DFT results

Compound & Symmetry & Case & Theory & Remark & Result \\
\hline
tetragonal CuCd2GaTe4 & I-42m, No. 121 & - & HSE06 & - & ΔHf -0.49 eV/atom \\
monoclinic GeBiGaTe4 & C2/m, No. 12 & nanosheet, 2 layers & vdW-DF2 & - & ionization potential (IP) 5.35 eV \\
orthorhombic In3N2P & Cmc21, No. 36 & - & PBEsol & - & density of states within about 0.4 eV of the Fermi energy 0.062 states/eV per atom \\
monoclinic LaY2AlC & P2/m, No. 10 & - & WC & - & density of states within about 0.4 eV of the Fermi energy 0.612 states/eV per atom \\
orthorhombic Cu3PSe4 & Pmn21, No. 31 & Co incorporated on the Cu sublattice (Co_{Cu}) (site 2 of 2), 1 in 12 & BLYP & - & total spin moment ms of the cell 2.069 Bohr magnetons; largest on-site spin moment 1.797 Bohr magnetons \\
Zr5Mo & P4/mmm & (110) surface, 9.3 Å film & PBEsol & - & density of states within about 0.2 eV of the Fermi energy 1.515 states/eV per atom \\
Ta5Mo & Cmmm & (010) surface, 20.8 Å film & LDA & - & calculated band gap Eg 0.00 eV \\
(11-20)-oriented trigonal Ti6Ta2Mo surface & P-3, No. 147 & 7.8 Å film & r2SCAN & - & ⟨dNN⟩ 2.643 Å; z_max − z_min of the slab's atomic positions 6.457 Å; shortest nearest-neighbor distance 2.576 Å \\
Ba4Mo2S7O & C2/m & - & SOGGA & - & density of states within about 0.4 eV of the Fermi energy 0.454 states/eV per atom \\
Rb3O4F & I4/mmm & (100) surface, 8.1 Å film & r2SCAN & - & surface energy γ 0.32 J/m² \\
orthorhombic Hf2Zr3Al & Amm2, No. 38 & - & r2SCAN & - & cell volume per atom 21.7 A^3/atom \\
rhombohedral Sc4IrPt2Zn & R-3m, No. 166 & - & r2SCAN & - & a 4.623 Å; lattice constant c 22.76 Å \\
SrAgZn2In & Imm2 & - & r2SCAN+SOC & doubtful: it includes the strain energy of another functional's geometry & ΔHf -0.27 eV/atom \\
hexagonal LaNi6Ge4 & P-6m2, No. 187 & neutral Ge-site vacancy (V_{Ge}) (10-fold site), 33-atom cell, from the pure elements & LDA & doubtful: it includes the strain energy of another functional's geometry & E_f 2.51 eV \\
antifluorite Mg2Ge & Fm-3m & Ir substituting for Mg, 1 in 32 & optB88-vdW & doubtful: the moment doesn't fit the electron count, so bands are partly filled on this k-mesh & total spin moment ms of the cell 1.468 Bohr magnetons; largest on-site spin moment 0.460 Bohr magnetons \\
SrPtO3 & R-3 & (11-20) surface, 5.5 Å film & r2SCAN & - & calculated band gap Eg 0.00 eV \\
W2O3I4 & C2/m & sheet, 1 layer & SCAN+rVV10 & - & cleaving energy 0.22 J/m² \\
Al5P3Sb2 & Imm2 & - & r2SCAN & - & electron effective mass 0.34 m0 \\
Ca2Zn4AlGe3 & P-4m2 & neutral Al interstitial, 40-atom cell, from the pure elements & r2SCAN+SOC & doubtful: it includes the strain energy of another functional's geometry & E_f 2.97 eV \\
trigonal LaPdGa & P31m, No. 157 & In incorporated on the Ga sublattice (In_{Ga}), 1 in 9 & rev-vdW-DF2 & doubtful: it includes the strain energy of another functional's geometry & energy of substitution 0.14 eV \\
orthorhombic CuNi3O4 & Fmmm, No. 69 & - & HSE06 & - & cell volume per atom 10.0 A^3/atom \\
tetragonal GeS2 & I-42d, No. 122 & Pt incorporated on the Ge sublattice (Pt_{Ge}), 1 in 10 & PBEsol & - & total spin moment ms of the cell 2 Bohr magnetons; largest on-site spin moment 0.525 Bohr magnetons \\
tetragonal Ni2AuCu & P4mm, No. 99 & - & EAM (force field) & - & C44 66.26 GPa; VRH Poisson's ratio 0.359; longitudinal wave velocity of the polycrystalline aggregate 3.715 km/s; polycrystalline shear wave velocity 1.740 km/s; Debye characteristic temperature from elastic data 249.3 K \\
monoclinic In2AlPSb2 & Pm, No. 6 & - & r2SCAN & - & mean bond length at the Sb site for 4-fold coordination 2.769 Å \\